Relaxed structures from a DFT study of As on C's site next to a vacancy of C in C (Fd-3m)

They can include metastable forms and reference structures, such as a clean host or a free molecule. Learned potentials proposed many of the starting structures, and made any amorphous part.

A periodic cell (AsC214, net moment 1 μB), relaxed in HSE06:
215
Lattice="0 0 10.6793 0 -10.6793 0 10.6793 0 0" pbc="T T T"
As 1.78 -5.34 0
C 0.445 -10.233 0.448
C 4.008 -10.243 0.443
C 7.565 -10.234 0.448
C 2.233 -8.465 0.448
C 5.801 -8.472 0.447
C 7.566 -6.675 0.448
C 5.782 -4.901 0.438
C 9.333 -4.886 0.448
C 3.979 -3.141 0.421
C 7.556 -3.111 0.443
C 2.218 -1.337 0.438
C 5.779 -1.341 0.44
C 9.327 -1.318 0.447
C 9.348 -8.45 0.458
C 4.045 -6.728 0.454
C 0.392 -3.075 0.454
C 0.406 -6.714 0.579
C 3.119 -9.355 1.338
C 6.679 -9.354 1.337
C 10.233 -9.349 1.344
C 4.922 -7.595 1.338
C 8.45 -7.566 1.344
C 3.142 -5.915 1.345
C 6.673 -5.788 1.335
C 1.205 -3.978 1.345
C 4.873 -4.024 1.316
C 8.444 -4 1.338
C 3.095 -2.246 1.316
C 6.663 -2.23 1.331
C 10.204 -2.197 1.338
C 4.89 -0.456 1.331
C 1.331 -0.446 1.335
C 8.445 -0.44 1.337
C 1.334 -7.599 1.38
C 10.2 -5.785 1.38
C 2.224 -10.243 2.227
C 5.783 -10.244 2.224
C 9.339 -10.236 2.23
C 4.012 -8.47 2.23
C 7.563 -8.46 2.23
C 5.789 -6.685 2.226
C 3.976 -4.922 2.192
C 7.556 -4.896 2.227
C 2.198 -3.143 2.192
C 5.768 -3.125 2.214
C 9.328 -3.108 2.23
C 3.994 -1.352 2.214
C 0.434 -1.33 2.226
C 7.555 -1.337 2.224
C 0.44 -8.48 2.251
C 2.233 -6.723 2.257
C 9.319 -6.679 2.251
C 0.396 -4.886 2.257
C 1.334 -9.359 3.13
C 4.897 -9.356 3.117
C 8.453 -9.345 3.121
C 3.118 -7.592 3.138
C 6.676 -7.569 3.12
C 10.229 -7.569 3.129
C 1.33 -5.789 3.119
C 4.888 -5.797 3.106
C 8.44 -5.785 3.13
C 3.094 -4.025 3.087
C 6.663 -4.008 3.109
C 10.207 -4.001 3.138
C 1.323 -2.232 3.106
C 4.884 -2.235 3.104
C 8.443 -2.223 3.117
C 3.111 -0.456 3.109
C 6.67 -0.45 3.114
C 10.229 -0.443 3.12
C 0.443 -10.238 4.014
C 4.004 -10.244 4.003
C 7.562 -10.236 4.006
C 2.227 -8.47 4.02
C 5.786 -8.46 4.006
C 9.343 -8.456 4.016
C 0.443 -6.677 4.013
C 4.006 -6.684 4.008
C 7.561 -6.677 4.014
C 2.218 -4.901 3.999
C 5.777 -4.9 3.997
C 9.329 -4.893 4.02
C 0.435 -3.114 4.008
C 3.993 -3.126 3.986
C 7.554 -3.115 4.003
C 2.219 -1.342 3.997
C 5.778 -1.341 3.999
C 9.338 -1.333 4.006
C 3.117 -9.353 4.899
C 6.677 -9.346 4.897
C 10.236 -9.341 4.904
C 1.337 -7.566 4.903
C 4.9 -7.569 4.895
C 8.457 -7.563 4.904
C 3.114 -5.788 4.892
C 6.674 -5.787 4.894
C 10.233 -5.783 4.903
C 1.331 -4.005 4.892
C 4.888 -4.009 4.882
C 8.445 -4.002 4.899
C 3.11 -2.231 4.882
C 6.669 -2.226 4.89
C 10.23 -2.22 4.895
C 1.333 -0.445 4.894
C 4.894 -0.45 4.89
C 8.453 -0.443 4.897
C 2.227 -10.234 5.785
C 5.786 -10.237 5.782
C 9.345 -10.229 5.789
C 4.009 -8.459 5.783
C 7.57 -8.453 5.789
C 0.449 -8.448 5.797
C 2.228 -6.674 5.787
C 5.794 -6.677 5.78
C 9.351 -6.67 5.797
C 0.445 -4.891 5.787
C 4.007 -4.896 5.776
C 7.565 -4.892 5.785
C 2.223 -3.113 5.776
C 5.782 -3.116 5.774
C 9.339 -3.11 5.783
C 0.443 -1.326 5.78
C 4.003 -1.338 5.774
C 7.562 -1.333 5.782
C 1.341 -9.337 6.682
C 4.901 -9.346 6.673
C 8.461 -9.338 6.68
C 3.125 -7.565 6.671
C 6.685 -7.564 6.676
C 10.246 -7.553 6.693
C 1.341 -5.778 6.68
C 4.91 -5.786 6.659
C 8.462 -5.779 6.682
C 3.117 -4.002 6.666
C 6.678 -4.002 6.665
C 10.233 -3.995 6.671
C 1.333 -2.209 6.659
C 4.896 -2.223 6.663
C 8.453 -2.219 6.673
C 3.117 -0.441 6.665
C 6.677 -0.443 6.672
C 10.235 -0.435 6.676
C 4.032 -6.678 7.541
C 5.799 -4.894 7.549
C 0.442 -3.087 7.541
C 2.225 -1.32 7.549
C 0.449 -10.223 7.569
C 4.01 -10.236 7.559
C 7.569 -10.229 7.565
C 5.796 -8.456 7.562
C 2.237 -8.447 7.573
C 9.355 -8.444 7.575
C 0.465 -6.654 7.591
C 7.576 -6.671 7.569
C 2.23 -4.89 7.56
C 9.351 -4.882 7.573
C 4.01 -3.11 7.55
C 7.563 -3.11 7.559
C 5.786 -1.334 7.558
C 9.343 -1.323 7.562
C 4.911 -7.571 8.448
C 3.164 -5.793 8.422
C 1.327 -3.956 8.422
C 4.92 -4 8.428
C 3.12 -2.199 8.428
C 6.676 -2.219 8.449
C 10.227 -2.209 8.448
C 4.9 -0.443 8.449
C 3.126 -9.349 8.453
C 6.685 -9.342 8.455
C 10.245 -9.327 8.465
C 8.471 -7.554 8.465
C 1.362 -7.536 8.487
C 6.683 -5.783 8.452
C 10.263 -5.757 8.486
C 8.45 -3.994 8.453
C 1.336 -0.436 8.452
C 8.456 -0.435 8.455
C 2.229 -10.233 9.343
C 5.794 -10.239 9.342
C 9.349 -10.223 9.348
C 4.035 -8.482 9.341
C 7.576 -8.449 9.348
C 2.355 -6.701 9.334
C 5.795 -6.679 9.341
C 4.039 -4.894 9.299
C 7.566 -4.891 9.343
C 0.418 -4.764 9.334
C 2.226 -3.08 9.299
C 5.789 -3.113 9.334
C 9.317 -3.084 9.341
C 0.441 -1.324 9.341
C 4.006 -1.33 9.334
C 7.56 -1.325 9.342
C 0.465 -8.433 9.363
C 9.366 -6.655 9.363
C 3.154 -3.965 10.1
C 4.912 -9.361 10.232
C 1.341 -9.342 10.24
C 8.461 -9.338 10.239
C 3.168 -7.605 10.225
C 6.683 -7.568 10.236
C 4.906 -5.793 10.231
C 8.457 -5.778 10.24
C 6.673 -4.004 10.231
C 10.194 -3.952 10.225
C 1.327 -2.214 10.231
C 4.891 -2.229 10.221
C 8.438 -2.207 10.232
C 3.115 -0.446 10.231
C 6.674 -0.445 10.231
C 10.231 -0.436 10.236
C 10.26 -7.539 10.258

A periodic cell (AsC214, net moment 1 μB), relaxed in HSE06:
215
Lattice="0 0 10.6793 0 -10.6793 0 10.6793 0 0" pbc="T T T"
C 0.426 -10.215 0.423
C 3.993 -10.23 0.438
C 2.216 -8.442 0.437
C 4.006 -6.67 0.449
C 2.227 -4.883 0.446
C 0.442 -3.103 0.439
C 4 -3.11 0.443
C 7.559 -3.116 0.45
C 2.215 -1.324 0.434
C 5.773 -1.336 0.445
C 9.331 -1.331 0.44
C 7.538 -10.239 0.469
C 5.77 -8.453 0.459
C 9.341 -8.446 0.455
C 7.559 -6.668 0.46
C 0.448 -6.644 0.472
C 5.783 -4.893 0.45
C 9.342 -4.878 0.461
C 3.108 -9.339 1.327
C 6.66 -9.345 1.348
C 10.228 -9.338 1.332
C 1.336 -7.554 1.339
C 4.89 -7.562 1.343
C 8.451 -7.56 1.344
C 3.117 -5.779 1.335
C 6.673 -5.783 1.346
C 1.335 -3.995 1.332
C 4.893 -4.002 1.336
C 8.452 -4 1.344
C 3.109 -2.219 1.328
C 6.668 -2.226 1.335
C 10.23 -2.219 1.328
C 1.324 -0.434 1.317
C 4.885 -0.444 1.331
C 8.445 -0.446 1.338
C 10.237 -5.767 1.351
C 2.22 -10.23 2.212
C 5.776 -10.237 2.227
C 9.341 -10.235 2.222
C 0.446 -8.451 2.222
C 4.004 -8.452 2.223
C 7.562 -8.456 2.232
C 2.231 -6.67 2.226
C 5.787 -6.675 2.234
C 9.346 -6.671 2.233
C 0.447 -4.885 2.229
C 4.007 -4.893 2.226
C 7.565 -4.897 2.234
C 2.225 -3.11 2.219
C 5.783 -3.117 2.226
C 9.342 -3.114 2.224
C 0.442 -1.33 2.213
C 4 -1.334 2.219
C 7.559 -1.341 2.225
C 1.337 -9.343 3.105
C 4.896 -9.346 3.114
C 8.454 -9.348 3.115
C 3.124 -7.562 3.11
C 6.68 -7.568 3.126
C 10.238 -7.564 3.115
C 1.341 -5.779 3.112
C 4.899 -5.785 3.119
C 8.458 -5.79 3.125
C 3.117 -4.003 3.112
C 6.675 -4.01 3.119
C 10.237 -4.005 3.114
C 1.335 -2.223 3.104
C 4.893 -2.226 3.112
C 8.452 -2.235 3.109
C 3.113 -0.444 3.104
C 6.669 -0.45 3.112
C 10.233 -0.448 3.105
C 0.449 -10.239 3.993
C 4.009 -10.236 3.995
C 7.563 -10.245 3.999
C 2.24 -8.454 3.989
C 5.792 -8.46 4.011
C 9.351 -8.461 4.006
C 0.455 -6.673 3.999
C 4.015 -6.676 4.007
C 7.575 -6.685 4.021
C 2.231 -4.894 4.003
C 5.791 -4.901 4.01
C 9.349 -4.901 4.01
C 0.447 -3.119 3.994
C 4.007 -3.117 4.002
C 7.565 -3.125 4.006
C 9.342 -1.352 3.987
C 2.227 -1.337 3.992
C 5.783 -1.341 4.002
C 6.683 -9.356 4.901
C 10.238 -9.353 4.883
C 3.13 -9.346 4.878
C 1.362 -7.56 4.868
C 4.907 -7.569 4.9
C 8.474 -7.584 4.915
C 3.126 -5.783 4.892
C 6.685 -5.795 4.904
C 10.248 -5.789 4.898
C 1.341 -4.003 4.888
C 4.899 -4.01 4.895
C 8.458 -4.016 4.899
C 3.117 -2.226 4.888
C 6.673 -2.237 4.892
C 10.237 -2.242 4.876
C 1.341 -0.452 4.878
C 8.452 -0.475 4.866
C 4.894 -0.45 4.889
C 9.336 -10.287 5.744
C 0.49 -8.454 5.749
C 2.248 -10.238 5.756
C 5.782 -10.244 5.783
C 4.013 -8.456 5.782
C 7.597 -8.482 5.812
C 2.239 -6.669 5.779
C 5.803 -6.686 5.795
C 9.368 -6.7 5.81
C 0.455 -4.89 5.782
C 4.015 -4.898 5.785
C 7.575 -4.911 5.794
C 2.231 -3.116 5.779
C 5.787 -3.125 5.784
C 9.346 -3.124 5.78
C 0.448 -1.362 5.753
C 7.559 -1.351 5.777
C 4.006 -1.34 5.779
C 8.445 -9.474 6.647
C 1.367 -9.353 6.625
C 10.369 -7.525 6.634
C 10.243 -0.485 6.621
C 4.898 -9.348 6.674
C 3.123 -7.562 6.671
C 6.702 -7.585 6.694
C 1.362 -5.759 6.669
C 4.907 -5.791 6.678
C 8.474 -5.806 6.693
C 3.124 -4.001 6.671
C 6.68 -4.016 6.677
C 10.238 -4.006 6.673
C 1.336 -2.229 6.663
C 4.89 -2.234 6.671
C 8.451 -2.235 6.669
C 6.651 -0.472 6.67
C 3.118 -0.446 6.664
C 0.455 -10.261 7.433
C 7.532 -10.283 7.555
C 4.002 -10.234 7.56
C 5.79 -8.461 7.57
C 2.229 -8.449 7.559
C 4.013 -6.673 7.565
C 7.597 -6.703 7.591
C 0.49 -6.64 7.563
C 2.24 -4.88 7.563
C 5.792 -4.902 7.569
C 9.351 -4.897 7.57
C 0.446 -3.113 7.56
C 4.004 -3.114 7.561
C 7.562 -3.123 7.565
C 5.77 -1.35 7.562
C 2.216 -1.328 7.551
C 9.341 -1.346 7.555
As 9.79 -8.9 8.009
C 3.109 -9.338 8.447
C 3.108 -2.218 8.448
C 10.228 -2.223 8.447
C 1.303 -0.416 8.426
C 6.671 -9.349 8.458
C 4.898 -7.565 8.457
C 1.367 -7.516 8.462
C 3.13 -5.769 8.455
C 6.683 -5.792 8.466
C 10.238 -5.773 8.462
C 1.337 -3.996 8.452
C 4.896 -4.005 8.456
C 8.454 -4.006 8.457
C 6.66 -2.239 8.454
C 8.41 -0.48 8.454
C 4.887 -0.447 8.452
C 8.445 -7.538 8.584
C 2.198 -10.214 9.323
C 5.776 -10.237 9.346
C 4.002 -8.451 9.343
C 2.248 -6.647 9.347
C 0.449 -4.884 9.348
C 4.009 -4.885 9.346
C 2.22 -3.103 9.34
C 5.776 -3.118 9.346
C 9.341 -3.113 9.344
C 7.538 -1.36 9.348
C 0.426 -1.314 9.324
C 3.993 -1.329 9.339
C 9.21 -10.274 9.383
C 7.532 -8.446 9.392
C 0.455 -8.324 9.37
C 5.782 -6.674 9.353
C 9.336 -6.634 9.397
C 7.563 -4.89 9.354
C 1.303 -9.317 10.205
C 4.887 -9.342 10.235
C 3.118 -7.555 10.234
C 1.341 -5.768 10.24
C 4.894 -5.779 10.238
C 3.113 -3.995 10.233
C 6.669 -4.003 10.238
C 10.233 -3.996 10.237
C 1.324 -2.208 10.223
C 4.885 -2.222 10.232
C 8.445 -2.229 10.235
C 3.096 -0.433 10.222
C 6.66 -0.45 10.238
C 10.211 -0.419 10.208
C 8.41 -9.345 10.268
C 6.651 -7.561 10.261
C 10.243 -7.511 10.274
C 8.452 -5.757 10.264

A periodic cell (AsC214, charge -1), relaxed in HSE06:
215
Lattice="0 0 10.6793 0 -10.6793 0 10.6793 0 0" pbc="T T T"
As 1.78 -5.339 -0.001
C 0.445 -10.231 0.447
C 4.007 -10.243 0.442
C 7.565 -10.233 0.446
C 2.23 -8.46 0.449
C 5.801 -8.471 0.446
C 7.567 -6.674 0.447
C 5.78 -4.901 0.437
C 9.338 -4.889 0.449
C 3.973 -3.147 0.413
C 7.556 -3.112 0.442
C 2.218 -1.339 0.437
C 5.777 -1.342 0.437
C 9.327 -1.318 0.446
C 9.353 -8.445 0.455
C 4.041 -6.726 0.454
C 0.393 -3.078 0.454
C 0.43 -6.689 0.575
C 3.117 -9.353 1.337
C 6.679 -9.354 1.336
C 10.233 -9.348 1.345
C 4.92 -7.593 1.335
C 8.451 -7.565 1.345
C 3.129 -5.916 1.348
C 6.672 -5.788 1.334
C 1.203 -3.99 1.348
C 4.867 -4.026 1.313
C 8.445 -4.002 1.337
C 3.093 -2.252 1.313
C 6.662 -2.231 1.329
C 10.205 -2.199 1.335
C 4.888 -0.457 1.329
C 1.331 -0.447 1.334
C 8.445 -0.44 1.336
C 1.324 -7.6 1.386
C 10.198 -5.795 1.386
C 2.223 -10.243 2.226
C 5.782 -10.244 2.223
C 9.339 -10.235 2.229
C 4.011 -8.47 2.23
C 7.563 -8.459 2.229
C 5.788 -6.685 2.225
C 3.972 -4.926 2.192
C 7.556 -4.896 2.226
C 2.194 -3.147 2.192
C 5.765 -3.127 2.211
C 9.328 -3.108 2.23
C 3.992 -1.354 2.211
C 0.434 -1.331 2.225
C 7.554 -1.337 2.223
C 0.444 -8.48 2.253
C 2.235 -6.726 2.26
C 9.319 -6.675 2.253
C 0.393 -4.884 2.26
C 1.333 -9.36 3.131
C 4.896 -9.356 3.115
C 8.453 -9.345 3.12
C 3.116 -7.593 3.14
C 6.676 -7.569 3.119
C 10.228 -7.57 3.13
C 1.329 -5.79 3.12
C 4.886 -5.796 3.105
C 8.438 -5.786 3.131
C 3.093 -4.026 3.087
C 6.662 -4.009 3.108
C 10.205 -4.003 3.14
C 1.323 -2.233 3.105
C 4.883 -2.236 3.102
C 8.442 -2.223 3.115
C 3.11 -0.457 3.108
C 6.669 -0.45 3.113
C 10.229 -0.443 3.119
C 0.443 -10.238 4.014
C 4.003 -10.244 4.001
C 7.562 -10.236 4.005
C 2.227 -8.471 4.02
C 5.786 -8.46 4.005
C 9.343 -8.455 4.016
C 0.442 -6.677 4.013
C 4.005 -6.685 4.007
C 7.56 -6.676 4.014
C 2.218 -4.901 3.999
C 5.777 -4.901 3.996
C 9.327 -4.892 4.02
C 0.434 -3.114 4.007
C 3.992 -3.127 3.984
C 7.554 -3.116 4.001
C 2.218 -1.342 3.996
C 5.778 -1.341 3.997
C 9.338 -1.333 4.005
C 3.117 -9.354 4.898
C 6.677 -9.346 4.896
C 10.235 -9.341 4.904
C 1.337 -7.566 4.902
C 4.9 -7.569 4.895
C 8.457 -7.563 4.904
C 3.115 -5.788 4.891
C 6.674 -5.787 4.893
C 10.232 -5.782 4.902
C 1.331 -4.004 4.891
C 4.888 -4.009 4.881
C 8.445 -4.003 4.898
C 3.11 -2.231 4.881
C 6.669 -2.226 4.888
C 10.229 -2.219 4.895
C 1.332 -0.445 4.893
C 4.894 -0.45 4.888
C 8.453 -0.442 4.896
C 2.227 -10.233 5.784
C 5.786 -10.236 5.781
C 9.345 -10.229 5.789
C 4.01 -8.459 5.783
C 7.57 -8.453 5.789
C 0.449 -8.448 5.796
C 2.228 -6.674 5.786
C 5.794 -6.676 5.779
C 9.351 -6.67 5.796
C 0.445 -4.891 5.786
C 4.007 -4.896 5.775
C 7.565 -4.892 5.784
C 2.223 -3.112 5.775
C 5.782 -3.116 5.773
C 9.339 -3.109 5.783
C 0.443 -1.325 5.779
C 4.003 -1.337 5.773
C 7.562 -1.333 5.781
C 1.341 -9.336 6.681
C 4.901 -9.345 6.672
C 8.461 -9.337 6.68
C 3.126 -7.565 6.67
C 6.685 -7.563 6.676
C 10.247 -7.552 6.693
C 1.342 -5.777 6.678
C 4.912 -5.786 6.657
C 8.462 -5.778 6.681
C 3.117 -4.002 6.664
C 6.679 -4.003 6.664
C 10.233 -3.993 6.67
C 1.333 -2.207 6.657
C 4.896 -2.223 6.662
C 8.453 -2.218 6.672
C 3.117 -0.44 6.664
C 6.677 -0.442 6.672
C 10.235 -0.434 6.676
C 4.034 -6.675 7.538
C 5.801 -4.892 7.546
C 0.444 -3.086 7.538
C 4.011 -3.108 7.547
C 2.227 -1.318 7.546
C 0.449 -10.221 7.57
C 4.01 -10.235 7.558
C 7.57 -10.229 7.565
C 5.797 -8.455 7.562
C 2.236 -8.445 7.572
C 9.356 -8.443 7.575
C 0.466 -6.653 7.591
C 7.577 -6.67 7.57
C 2.23 -4.889 7.557
C 9.353 -4.883 7.572
C 7.563 -3.109 7.558
C 5.786 -1.333 7.557
C 9.343 -1.322 7.562
C 4.911 -7.57 8.447
C 3.167 -5.795 8.417
C 1.324 -3.952 8.417
C 4.92 -4.003 8.425
C 3.116 -2.199 8.425
C 6.676 -2.219 8.449
C 10.228 -2.208 8.447
C 4.9 -0.443 8.449
C 3.126 -9.348 8.453
C 6.685 -9.341 8.455
C 10.247 -9.325 8.466
C 8.474 -7.552 8.466
C 1.366 -7.532 8.486
C 6.683 -5.782 8.451
C 10.266 -5.753 8.486
C 8.451 -3.993 8.453
C 1.337 -0.436 8.451
C 8.457 -0.434 8.455
C 2.228 -10.231 9.343
C 5.794 -10.238 9.342
C 9.351 -10.221 9.348
C 4.034 -8.48 9.342
C 7.577 -8.448 9.348
C 2.356 -6.689 9.329
C 5.794 -6.677 9.341
C 4.041 -4.884 9.291
C 7.567 -4.891 9.343
C 0.43 -4.763 9.329
C 2.235 -3.078 9.291
C 5.788 -3.114 9.333
C 9.319 -3.086 9.342
C 0.442 -1.325 9.341
C 4.005 -1.331 9.333
C 7.56 -1.325 9.342
C 0.466 -8.427 9.365
C 9.372 -6.653 9.365
C 3.129 -3.99 10.102
C 4.912 -9.36 10.231
C 1.342 -9.339 10.24
C 8.462 -9.336 10.24
C 3.167 -7.6 10.223
C 6.683 -7.566 10.235
C 4.901 -5.79 10.228
C 8.459 -5.777 10.24
C 6.672 -4.004 10.23
C 10.198 -3.952 10.223
C 1.329 -2.218 10.228
C 4.886 -2.233 10.222
C 8.438 -2.207 10.231
C 3.115 -0.447 10.23
C 6.674 -0.445 10.231
C 10.232 -0.436 10.235
C 10.266 -7.532 10.265
